DFT results

HfO2(-111) (monoclinic, hydroxylated, 2.3 terminal OH nm⁻² + 2.3 bridging OH nm⁻²), surface Hf atom (bonded to 6 O, and to O of the adsorbate; 1.6 Å below the adsorbate-free surface's top heavy atom) beside the adsorbed product of the step Ru(dmbd)(CO)3 → Ru(dmbd)(CO)2* + CO (dmbd = 2,3-dimethylbutadiene), 0.76 nm⁻² coverage by r2SCAN ΔSCF on r2SCAN+rVV10 geometries (remark: its lab check passed, but had no case like this; the product may have lower forms; less sure for a transition metal in a compound) => Hf 4f7/2 binding energy shift relative to the substrate peak 0.30 eV, initial-state contribution to the substrate-referenced hafnium 4f7/2 binding-energy shift 0.26 eV, final-state (screening) contribution to the Hf 4f7/2 binding energy shift from the substrate line 0.04 eV